Computed values

Bi2NiAu (P-3m1, no. 164), neutral vacancy on the Bi sublattice, calculated in a cell of 36 atoms | r2SCAN | average outward relaxation of the first-neighbor shell around the defect: 0.029 angstrom | maximum atomic displacement in the host lattice: 0.208 angstrom
W2InCuO8 (P2, no. 3), N replacing O (site 3 of 4), 1-in-16 replacement | DD-r2SCANH | theoretical widest band gap in the vicinity of the Fermi level: 0.845 eV | theoretical HOMO-LUMO gap: 0.268 eV | total spin magnetic moment of the cell: 1 μ_B | maximum site-projected spin moment: 0.578 μ_B
Al2FeLiO6 (C2/m, no. 12), (0 1 0) face, d_slab = 12.6 Å | HISS (remark: not the ground state) | electron affinity χ: 4.9 eV
Zn5Zr2Sc (I4/mmm, no. 139), (1 0 0) face, d_slab = 8.9 Å | PET-MAD-S 1.6 (machine-learned potential) | specific surface energy: 1.6 J/m²
WInOBr4 (P-1) | r2SCAN+rVV10 | atomic volume: 26 Å^3/atom
RaAgSF (P4/nmm), (100) surface, 8.6 Å film | PET-MAD-S 1.6 (machine-learned potential) | specific surface energy: 0.5 J/m²
Hf4CN3 (P-3m1, no. 164), (10-10) face, d_slab = 13.6 Å | r2SCAN | vacuum work function: 3.6 eV
Hf5N4 (R-3m), (10-11) surface, 11.0 Å film | PET-OMAD-S (machine-learned potential) (remark: doubtful: the cells may differ in a second way, such as a distortion that only some of them made, so their differences needn't come from the stated change) | specific surface energy: 2.3 J/m²
ordered RhZn2Ge0.5Si0.5 (P-6m2, no. 187) | HSE06 (remark: doubtful: it includes the strain energy of another functional's geometry) | ΔEf: -0.5 eV atom⁻¹
NaAuI3 (C2/m), (100) surface, 11.0 Å film | PBEsol | ionization energy: 5.5 eV
AlIr4, (100)-oriented slab, ≈9-Å-thick layer, film plane {310} in the underlying cubic frame, outermost Ir exchanged for Cu | HSE06 | density of states N(E) averaged over approximately EF ± 0.2 eV: 0.519 states/eV per atom
ordered Ba0.5Sr0.5LaNSe (Pc, no. 7) | r2SCAN | atomic volume: 29 Å^3/atom
CoMg13 (C2/m, no. 12), neutral vacancy on the Mg sublattice (site 1 of 5), calculated in a cell of 28 atoms | r2SCAN+rVV10 | density of states N(E) averaged over approximately EF ± 0.4 eV: 0.419 states/eV per atom
Ba2ZnAsBi (P21/m) | r2SCAN | ΔEf: -1.0 eV atom⁻¹
SnNb5 (Cmmm, no. 65), (1 0 0) face, d_slab = 9.2 Å | r2SCAN | density of states N(E) averaged over approximately EF ± 0.2 eV: 0.898 states/eV per atom
Y2ScInN4 (Pmm2), As substituting for N (next to 3 In, 2 Sc and 1 Y), 1 in 16 | r2SCAN | unit-cell parameter a: 4.837 angstrom | cell length b: 4.861 angstrom | c: 9.550 angstrom | ⟨dNN⟩ (dopant site, 6-fold coordination): 2.582 angstrom | volume change per atom: 4.612 %
GaIr4Y4 (C2/m, no. 12), neutral Ir self-interstitial, vs. pure elements, 27 atoms/cell | r2SCAN | energy of formation: 1.4 eV
Ti2YS4I (P4/mmm, no. 123) | PET-OMAD-S (machine-learned potential) | ΔEf: -1.4 eV atom⁻¹
Co4Ca4BC3 (I4mm, no. 107) | r2SCAN | density: 3.875 g/cm^3 | average nearest-neighbor distance: 2.228 angstrom | unit-cell parameter a: 4.794 angstrom | c: 16.52 angstrom | C–neighbour distance averaged over the 4 closest atoms: 1.938 angstrom | B–neighbour distance averaged over the 4 closest atoms: 1.991 angstrom
SnCuPdCo (P3m1, no. 156), (11-20) face, d_slab = 3.9 Å | r2SCAN | vacuum work function: 4.3 eV
In3Cu8Mg (P3m1, no. 156), neutral vacancy on the In sublattice (next to 12 Cu, 3 In and 1 Mg), vs. pure elements, 36 atoms/cell | PET-OMAD-S (machine-learned potential) | energy of formation: 1.3 eV
FeNa2Se2 (Ibam, no. 72), Ga replacing Fe, 1-in-6 replacement | GW (G₀W₀@r2SCAN) (remark: not the ground state) | theoretical widest band gap in the vicinity of the Fermi level: 0.908 eV | theoretical HOMO-LUMO gap: 0.908 eV
Nb3HfCN2 (Imm2, no. 44) | N12 | theoretical band-gap energy: 0.0 eV
TaLaBa2O6 (C2/m, no. 12), Sc replacing Ta, 1-in-4 replacement | optB88-vdW (remark: doubtful: it includes the strain energy of another functional's geometry) | ΔE_sub: 4.0 eV